First-principles data

With r2SCAN+DMFT at 600 K with U = 4.5 eV, paramagnetic, we obtain for ZnMo2O4 in Fd-3m, #227 (u: 4.5, double counting: following, bands: r2scan, kelvin: 600) a max. long-lived local moment m_z (DMFT, PM phase) of 2.54 Bohr magnetons and a largest DMFT instantaneous local moment m_inst along the spin quantisation axis of 2.76 Bohr magnetons. Calculations on Sr2CoN2 in I4/mmm (double counting: fixed, bands: r2scan, kelvin: 600) with r2SCAN+DMFT at 600 K with a fixed double counting, paramagnetic yield a max. long-lived local moment m_z (DMFT, PM phase) of 2.20 Bohr magnetons and a largest DMFT instantaneous local moment m_inst along the spin quantisation axis of 2.32 Bohr magnetons. With PBEsol+DMFT at 600 K, paramagnetic, we obtain for CuSiO3 in Pmma (double counting: following, bands: pbesol, kelvin: 600) a max. long-lived local moment m_z (DMFT, PM phase) of 0.87 Bohr magnetons and a largest DMFT instantaneous local moment m_inst along the spin quantisation axis of 0.94 Bohr magnetons. Calculations on Cu2SiO4 in I41/amd, #141 (double counting: following, bands: pbesol, kelvin: 600) with PBEsol+DMFT at 600 K, paramagnetic yield a max. long-lived local moment m_z (DMFT, PM phase) of 0.90 Bohr magnetons and a largest DMFT instantaneous local moment m_inst along the spin quantisation axis of 0.94 Bohr magnetons. With PBEsol+DMFT at 600 K, paramagnetic, we obtain for NiAlBO4 in Pnma, #62 (double counting: following, bands: pbesol, kelvin: 600) a max. long-lived local moment m_z (DMFT, PM phase) of 1.89 Bohr magnetons and a largest DMFT instantaneous local moment m_inst along the spin quantisation axis of 1.92 Bohr magnetons. Calculations on TlRhO3 in Cmcm, #63 (double counting: following, bands: r2scan, kelvin: 600) with r2SCAN+DMFT at 600 K, paramagnetic yield a max. long-lived local moment m_z (DMFT, PM phase) of 0.05 Bohr magnetons and a largest DMFT instantaneous local moment m_inst along the spin quantisation axis of 1.12 Bohr magnetons. Calculations on NiMo2O6 in Pbcn, #60 (double counting: following, bands: r2scan, kelvin: 600) with r2SCAN+DMFT at 600 K, paramagnetic yield a max. long-lived local moment m_z (DMFT, PM phase) of 1.83 Bohr magnetons and a largest DMFT instantaneous local moment m_inst along the spin quantisation axis of 1.89 Bohr magnetons. Calculations on HgNiO3 in R-3c (double counting: following, bands: r2scan, kelvin: 600) with r2SCAN+DMFT at 600 K, paramagnetic yield a max. long-lived local moment m_z (DMFT, PM phase) of 0.00 Bohr magnetons and a largest DMFT instantaneous local moment m_inst along the spin quantisation axis of 1.21 Bohr magnetons. Calculations on Mg5Ni2O8 in Immm, #71 (double counting: following, bands: r2scan, kelvin: 600) with r2SCAN+DMFT at 600 K, paramagnetic yield a max. long-lived local moment m_z (DMFT, PM phase) of 1.87 Bohr magnetons and a largest DMFT instantaneous local moment m_inst along the spin quantisation axis of 1.91 Bohr magnetons. Calculations on NaCu2ScF8 in I422, #97 (double counting: following, bands: r2scan, kelvin: 600) with r2SCAN+DMFT at 600 K, paramagnetic yield a max. long-lived local moment m_z (DMFT, PM phase) of 0.94 Bohr magnetons and a largest DMFT instantaneous local moment m_inst along the spin quantisation axis of 0.98 Bohr magnetons. With PBEsol+DMFT at 600 K, paramagnetic, we obtain for Mo2O2BrCl5 in P21, #4 (double counting: following, bands: pbesol, kelvin: 600) a max. long-lived local moment m_z (DMFT, PM phase) of 0.88 Bohr magnetons and a largest DMFT instantaneous local moment m_inst along the spin quantisation axis of 1.73 Bohr magnetons. With r2SCAN+DMFT at 600 K, paramagnetic, we obtain for CuSi2O5 in Pmma (double counting: following, bands: r2scan, kelvin: 600) a max. long-lived local moment m_z (DMFT, PM phase) of 0.88 Bohr magnetons and a largest DMFT instantaneous local moment m_inst along the spin quantisation axis of 0.94 Bohr magnetons. Calculations on SrCuTiS3 in Cmcm, #63 (double counting: fixed, bands: r2scan, kelvin: 600) with r2SCAN+DMFT at 600 K with a fixed double counting, paramagnetic yield a max. long-lived local moment m_z (DMFT, PM phase) of 0.96 Bohr magnetons and a largest DMFT instantaneous local moment m_inst along the spin quantisation axis of 1.55 Bohr magnetons. With r2SCAN+DMFT at 600 K with a fixed double counting, paramagnetic, we obtain for Li8LuScTi4Te13 in P3m1, #156 (double counting: fixed, bands: r2scan, kelvin: 600) a max. long-lived local moment m_z (DMFT, PM phase) of 0.91 Bohr magnetons. Calculations on LaNiO2 in C2/m, #12 (double counting: following, bands: r2scan, kelvin: 600) with r2SCAN+DMFT at 600 K, paramagnetic yield a max. long-lived local moment m_z (DMFT, PM phase) of 1.03 Bohr magnetons and a largest DMFT instantaneous local moment m_inst along the spin quantisation axis of 1.17 Bohr magnetons. With PBEsol+DMFT at 600 K, paramagnetic, we obtain for Li5Fe3O8 in C222, #21 (double counting: following, bands: pbesol, kelvin: 600) a max. long-lived local moment m_z (DMFT, PM phase) of 4.59 Bohr magnetons and a largest DMFT instantaneous local moment m_inst along the spin quantisation axis of 4.63 Bohr magnetons. With r2SCAN+DMFT at 600 K, paramagnetic, we obtain for copper pyroarsenate in C2/c, #15 (double counting: following, bands: r2scan, kelvin: 600) a max. long-lived local moment m_z (DMFT, PM phase) of 0.90 Bohr magnetons and a largest DMFT instantaneous local moment m_inst along the spin quantisation axis of 0.95 Bohr magnetons. Calculations on Cr2O5 in Pmmn (double counting: following, bands: r2scan, kelvin: 300) with r2SCAN+DMFT at 300 K, paramagnetic yield a max. long-lived local moment m_z (DMFT, PM phase) of 0.04 Bohr magnetons and a largest DMFT instantaneous local moment m_inst along the spin quantisation axis of 1.69 Bohr magnetons. With r2SCAN+DMFT at 600 K, paramagnetic, we obtain for orthorhombic copper germanate in Pmma, #51 (double counting: following, bands: r2scan, kelvin: 600) a max. long-lived local moment m_z (DMFT, PM phase) of 0.86 Bohr magnetons and a largest DMFT instantaneous local moment m_inst along the spin quantisation axis of 0.94 Bohr magnetons. With r2SCAN+DMFT at 600 K, paramagnetic, we obtain for RuWO4 in P21, #4 (double counting: following, bands: r2scan, kelvin: 600) a max. long-lived local moment m_z (DMFT, PM phase) of 0.02 Bohr magnetons and a largest DMFT instantaneous local moment m_inst along the spin quantisation axis of 1.18 Bohr magnetons. Calculations on Mn2SiO5 in P-1, #2 (double counting: following, bands: pbesol, kelvin: 600) with PBEsol+DMFT at 600 K, paramagnetic yield a max. long-lived local moment m_z (DMFT, PM phase) of 4.85 Bohr magnetons and a largest DMFT instantaneous local moment m_inst along the spin quantisation axis of 4.86 Bohr magnetons. With r2SCAN+DMFT at 600 K, paramagnetic, we obtain for Cu8GeSi3O16 in C222 (double counting: following, bands: r2scan, kelvin: 600) a max. long-lived local moment m_z (DMFT, PM phase) of 0.86 Bohr magnetons. With r2SCAN+DMFT at 600 K with a fixed double counting, paramagnetic, we obtain for iron ditelluride in Pnma, #62 (double counting: fixed, bands: r2scan, kelvin: 600) a max. long-lived local moment m_z (DMFT, PM phase) of 0.00 Bohr magnetons and a largest DMFT instantaneous local moment m_inst along the spin quantisation axis of 1.42 Bohr magnetons. Calculations on CaTi2O4 in Cmcm, #63 (u: 6.5, double counting: following, bands: r2scan, kelvin: 600) with r2SCAN+DMFT at 600 K with U = 6.5 eV, paramagnetic yield a max. long-lived local moment m_z (DMFT, PM phase) of 0.93 Bohr magnetons and a largest DMFT instantaneous local moment m_inst along the spin quantisation axis of 1.29 Bohr magnetons.